Simulation summary

r2SCAN+rVV10 run on Ac2Cl2Ge [P-3m1, trigonal] finished: first moment of the normalized actinium partial phonon density of states = 78 1/cm, first moment of the normalized germanium partial phonon density of states = 138 1/cm, first moment of the normalized chlorine partial phonon density of states = 157 1/cm
r²SCAN run on montebrasite (AlHLiO5P) finished: first moment of the normalized lithium partial phonon density of states = 372 1/cm, first moment of the normalized aluminum partial phonon density of states = 418 1/cm, first moment of the normalized hydrogen partial phonon density of states = 1757 1/cm, first moment of the normalized phosphorus partial phonon density of states = 664 1/cm, first moment of the normalized oxygen partial phonon density of states = 537 1/cm
r²SCAN run on Ba3LuRu2O9 [P63/mmc] finished: first moment of the normalized barium partial phonon density of states = 94 1/cm, first moment of the normalized lutetium partial phonon density of states = 145 1/cm, first moment of the normalized ruthenium partial phonon density of states = 267 1/cm, first moment of the normalized oxygen partial phonon density of states = 385 1/cm
r²SCAN run on GeNiSc [Pnma, orthorhombic] finished: first moment of the normalized scandium partial phonon density of states = 201 1/cm, first moment of the normalized nickel partial phonon density of states = 170 1/cm, first moment of the normalized germanium partial phonon density of states = 182 1/cm
r²SCAN run on Ca3F7 [C2/m, monoclinic] finished: first moment of the normalized calcium partial phonon density of states = 210 1/cm, first moment of the normalized fluorine partial phonon density of states = 254 1/cm
r²SCAN run on KLuP2O7 [P21/c] finished: first moment of the normalized potassium partial phonon density of states = 96 1/cm, first moment of the normalized lutetium partial phonon density of states = 135 1/cm, first moment of the normalized phosphorus partial phonon density of states = 648 1/cm, first moment of the normalized oxygen partial phonon density of states = 508 1/cm
r2SCAN+rVV10 run on Eu4As2O [I4/mmm] finished: first moment of the normalized europium partial phonon density of states = 84 1/cm, first moment of the normalized arsenic partial phonon density of states = 120 1/cm, first moment of the normalized oxygen partial phonon density of states = 308 1/cm
r²SCAN run on Cu3O8P2 [P-1, triclinic] finished: first moment of the normalized copper partial phonon density of states = 196 1/cm, first moment of the normalized phosphorus partial phonon density of states = 626 1/cm, first moment of the normalized oxygen partial phonon density of states = 522 1/cm
r²SCAN run on O4SiZn2 [I-42m, tetragonal] finished: first moment of the normalized zinc partial phonon density of states = 185 1/cm, first moment of the normalized silicon partial phonon density of states = 589 1/cm, first moment of the normalized oxygen partial phonon density of states = 506 1/cm
r²SCAN run on AlSbO4 [Cmmm] finished: first moment of the normalized aluminum partial phonon density of states = 395 1/cm, first moment of the normalized antimony partial phonon density of states = 253 1/cm, first moment of the normalized oxygen partial phonon density of states = 514 1/cm
r2SCAN+rVV10 run on rock-salt KCl [Fm-3m] finished: first moment of the normalized potassium partial phonon density of states = 121 1/cm, first moment of the normalized chlorine partial phonon density of states = 125 1/cm
r²SCAN run on Gd6MoO12 [R-3] finished: first moment of the normalized gadolinium partial phonon density of states = 137 1/cm, first moment of the normalized molybdenum partial phonon density of states = 246 1/cm, first moment of the normalized oxygen partial phonon density of states = 400 1/cm
r²SCAN run on Sr5Au2O8 [I4/mmm] finished: first moment of the normalized strontium partial phonon density of states = 137 1/cm, first moment of the normalized gold partial phonon density of states = 149 1/cm, first moment of the normalized oxygen partial phonon density of states = 380 1/cm
r²SCAN run on beta-GaHO2 finished: first moment of the normalized gallium partial phonon density of states = 231 1/cm, first moment of the normalized oxygen partial phonon density of states = 487 1/cm, first moment of the normalized hydrogen partial phonon density of states = 1679 1/cm
r²SCAN run on N3ScY2 [P-3m1, trigonal] finished: first moment of the normalized yttrium partial phonon density of states = 197 1/cm, first moment of the normalized scandium partial phonon density of states = 239 1/cm, first moment of the normalized nitrogen partial phonon density of states = 423 1/cm
r²SCAN run on H6LaO6P3 [P-1, triclinic] finished: first moment of the normalized lanthanum partial phonon density of states = 134 1/cm, first moment of the normalized hydrogen partial phonon density of states = 1404 1/cm, first moment of the normalized phosphorus partial phonon density of states = 491 1/cm, first moment of the normalized oxygen partial phonon density of states = 451 1/cm
r²SCAN run on Ag3Mg2O6Sb [P3_112, trigonal] finished: first moment of the normalized silver partial phonon density of states = 116 1/cm, first moment of the normalized magnesium partial phonon density of states = 329 1/cm, first moment of the normalized antimony partial phonon density of states = 240 1/cm, first moment of the normalized oxygen partial phonon density of states = 464 1/cm
r2SCAN+rVV10 run on InP finished: first moment of the normalized indium partial phonon density of states = 122 1/cm, first moment of the normalized phosphorus partial phonon density of states = 293 1/cm
r²SCAN run on Bi2O5Sr2 [P2_1/m, monoclinic] finished: first moment of the normalized strontium partial phonon density of states = 138 1/cm, first moment of the normalized bismuth partial phonon density of states = 114 1/cm, first moment of the normalized oxygen partial phonon density of states = 357 1/cm
r2SCAN+rVV10 run on BiIMnSe2 [C2/m, monoclinic] finished: first moment of the normalized bismuth partial phonon density of states = 74 1/cm, first moment of the normalized manganese partial phonon density of states = 125 1/cm, first moment of the normalized selenium partial phonon density of states = 135 1/cm, first moment of the normalized iodine partial phonon density of states = 80 1/cm
r²SCAN run on ilmenite-type MgO3Si finished: first moment of the normalized magnesium partial phonon density of states = 353 1/cm, first moment of the normalized silicon partial phonon density of states = 514 1/cm, first moment of the normalized oxygen partial phonon density of states = 552 1/cm
r²SCAN run on double perovskite La2O6PtZn finished: first moment of the normalized lanthanum partial phonon density of states = 130 1/cm, first moment of the normalized zinc partial phonon density of states = 182 1/cm, first moment of the normalized platinum partial phonon density of states = 192 1/cm, first moment of the normalized oxygen partial phonon density of states = 396 1/cm
r²SCAN run on Al2FeTi [F-43m, cubic] finished: first moment of the normalized titanium partial phonon density of states = 247 1/cm, first moment of the normalized iron partial phonon density of states = 181 1/cm, first moment of the normalized aluminum partial phonon density of states = 297 1/cm
r²SCAN run on GdO4Ru [P-1, triclinic] finished: first moment of the normalized gadolinium partial phonon density of states = 128 1/cm, first moment of the normalized ruthenium partial phonon density of states = 252 1/cm, first moment of the normalized oxygen partial phonon density of states = 423 1/cm
r²SCAN run on C36 Laves phase HfZn2 finished: first moment of the normalized hafnium partial phonon density of states = 107 1/cm, first moment of the normalized zinc partial phonon density of states = 157 1/cm
r²SCAN run on Bi3Ru3O11 [Pn-3] finished: arithmetic mean of the phonon frequencies = 336 1/cm, Debye temperature from the first moment of the phonon density of states = 644 K, width of the largest phonon bandgap = 11 1/cm, zero-point energy = 62.4 meV atom⁻¹, mass-specific isochoric heat capacity at 298 K = 0.300 J g⁻¹ K⁻¹
r²SCAN run on O2Pb2SeSr [P2_1/m, monoclinic] finished: first moment of the normalized strontium partial phonon density of states = 122 1/cm, first moment of the normalized lead partial phonon density of states = 87 1/cm, first moment of the normalized oxygen partial phonon density of states = 365 1/cm, first moment of the normalized selenium partial phonon density of states = 93 1/cm
r2SCAN+rVV10 run on Cu2HgSnTe3S [Cm] finished: arithmetic mean of the phonon frequencies = 127 1/cm, Debye temperature from the first moment of the phonon density of states = 243 K, width of the largest phonon bandgap = 52 1/cm, zero-point energy = 23.6 meV atom⁻¹, mass-specific isochoric heat capacity at 298 K = 0.222 J g⁻¹ K⁻¹
r2SCAN+U run on CrP3O9 [P21/c] finished: first moment of the normalized chromium partial phonon density of states = 326 1/cm, first moment of the normalized phosphorus partial phonon density of states = 646 1/cm, first moment of the normalized oxygen partial phonon density of states = 546 1/cm
r2SCAN+U run on clinopyroxene Ge2NaO6V finished: first moment of the normalized sodium partial phonon density of states = 188 1/cm, first moment of the normalized germanium partial phonon density of states = 301 1/cm, first moment of the normalized vanadium partial phonon density of states = 291 1/cm, first moment of the normalized oxygen partial phonon density of states = 474 1/cm
r2SCAN+U run on CaNi4O8 [R-3m, rhombohedral] finished: first moment of the normalized calcium partial phonon density of states = 203 1/cm, first moment of the normalized nickel partial phonon density of states = 339 1/cm, first moment of the normalized oxygen partial phonon density of states = 498 1/cm
r²SCAN run on M'-LuO4Ta finished: first moment of the normalized lutetium partial phonon density of states = 129 1/cm, first moment of the normalized tantalum partial phonon density of states = 187 1/cm, first moment of the normalized oxygen partial phonon density of states = 463 1/cm